Simulation summary

crystal & space group & case & theory & remark & result \\
\hline
α-cristobalite SiO2(101) with 4.9 single silanols per nm² & - & C atom (in C4H8O; bonded to 3 H and C) of reacted butanal (turned into C4H9O2 (with OH from the slab, on Si)), coverage 0.61 per nm² & HSE06 ΔSCF on r2SCAN+rVV10 geometries & not checked against measurements; other products may be lower & core-level C 1s binding-energy shift (relative to C bonded to 3 H and C in gaseous butanal) -0.65 eV \\
the reaction HCOOH* + O* → HCOO* + OH* on Mo(110) precovered with 10.7 O per nm² & - & 1.12 nm² cell & RPBE//rev-vdW-DF2 & the layer has a lower arrangement that the search missed & reverse activation barrier from the separately adsorbed products 0.69 eV; energy of the transition state less that on the clean surface, both relative to the gas 0.95 eV \\
the aqueous cleavage of the W-O bond of WO2(OH)-OWO2OH (a cluster model of WO3) by NH2OH (by its O) & - & 3 further explicit waters, etchant at 1 mol/L, a path on which the metal first binds the new group & ωB97M-V/SMD//B3LYP-D4 & this method missed its lab check; includes the metal's uptake of water; the metal may hold too few waters; forms with a further bridge, which can be much lower, were left out & Gibbs energy of the reactant complex relative to the separated reactants (25 °C) -39.0 kJ/mol; Gibbs energy of the first transition state relative to the separated reactants (W-O forms and H transfer, 25 °C) -24.6 kJ/mol; Gibbs energy of the first intermediate relative to the separated reactants (with the bond whole and a new group other than water on the metal, 25 °C) -57.6 kJ/mol; Gibbs energy of the second transition state relative to the separated reactants (H transfer, 25 °C) -5.4 kJ/mol; Gibbs energy of the second intermediate relative to the separated reactants (with the bond whole and a new group other than water on the metal, 25 °C) -29.7 kJ/mol; Gibbs energy of the product complex relative to the separated reactants (25 °C) 14.9 kJ/mol \\
hexagonal La2O3 & P-3m1 & vacancy of O next to interstitial H, charge -2, spin 3/2, on the O site with 4 La at a mean 2.39 Å, about C3v symmetry, nucleus: O with 4 La at 2.31 to 2.46 Å, 2.41 Å from the atom with the most spin, mean of 3 alike & HSE & the ground state is unsure & isotropic ¹⁷O hyperfine coupling a -1.13 MHz; axial ¹⁷O hyperfine coupling b (A∥ = a + 2b) 1.20 MHz; net spin on the atom (in its Voronoi cell) 0.141 electrons; net s spin on the atom (in its PAW sphere) 0.001 electrons; net p spin on the atom (in its PAW sphere) 0.023 electrons \\